Simulation summary

1. Cs2WBr6 (111) surface (space group Fm-3m), film 12.2 angstroms in thickness: r2SCAN meta-GGA work function 4.10 eV
2. W3MoN4 (010) surface (space group Pmn21), film 11.4 angstroms in thickness: HISS work function 4.38 eV
3. AlB2-type TaB2 (10-11) surface (space group P6/mmm), film 12.4 angstroms in thickness: GGA-PBEsol work function 4.50 eV [experimental value: TaB2 (P6/mmm): work function = 4.06 eV (extrapolated to 0 K from linear high-temperature dependence)]
4. VMnGa (space group I4mm), (110) surface, 12.6 Å film: GGA-PBEsol work function 4.76 eV
5. Pd13Ni2 (010) surface (space group P-1), film 12.6 angstroms in thickness: HISS work function 4.63 eV
6. WRu2Al (110) surface (space group P4/mmm), film 6.3 angstroms in thickness: r2SCAN meta-GGA work function 4.84 eV
7. YAu2 (001) surface (space group I4/mmm), film 17.9 angstroms in thickness: GGA-PBEsol work function 4.78 eV
8. Pd3S2 (0001) surface (space group R32), film 10.3 angstroms in thickness: HSE06 hybrid DFT work function 5.51 eV
9. Zr2TaMoC4 (11-20) surface (space group R3m), film 4.8 angstroms in thickness: r2SCAN+SOC work function 3.61 eV
10. Au5Ag4Al (space group P4/mmm), (110) surface, 4.2 Å film: r2SCAN meta-GGA work function 4.69 eV
11. TaNbWRu (space group F-43m), (110) surface, 6.7 Å film: r2SCAN meta-GGA work function 4.64 eV
12. Pt4CuSn (010) surface (space group C2/m), film 9.4 angstroms in thickness: DFT-LDA work function 5.52 eV
13. NbNiAs, (100) film, around 9 angstroms thick, outermost arsenic swapped out for antimony: GGA-PBEsol work function 4.71 eV
14. V3C, (100) film, about 8 Å thick, with Nb for the outermost V: GGA-PBEsol work function 4.57 eV
15. Zr4BTe4 (010) surface (space group C2/m), film 5.6 angstroms in thickness: r2SCAN meta-GGA work function 4.08 eV
16. Ti2Rh3Cu, (10-10) film, about 7 Å thick ({211} on the underlying cubic axes), with Ag for the outermost Cu: GGA-PBEsol work function 4.16 eV
17. NiTeS (space group P3m1), sheet, 1-layer: MGGAC (remark: doubtful) work function 4.68 eV
18. Ti3W3Al2 (10-10) surface (space group R32), film 8.2 angstroms in thickness: r2SCAN meta-GGA work function 4.01 eV
19. TaMoSi (space group Ima2), (010) surface, 6.0 Å film: vdW-DF-cx work function 3.80 eV
20. Hf5C4N (110) surface (space group I4/m), film 10.3 angstroms in thickness: r2SCAN+SOC (remark: doubtful) work function 3.38 eV
21. CuAl4 (10-11) surface (space group R-3m), film 12.1 angstroms in thickness: DFT-LDA work function 4.40 eV
22. Ta4Ru3Al (110) surface (space group P4/mmm), film 10.6 angstroms in thickness: r2SCAN+D3(BJ)-ATM work function 4.49 eV
23. Lu2Ni2In (space group P4/mbm), (100) surface, 10.8 Å film: r2SCAN meta-GGA work function 3.18 eV
24. YNiGe2 (100) surface (space group Cmcm), film 4.0 angstroms in thickness: HSE06 hybrid DFT work function 4.04 eV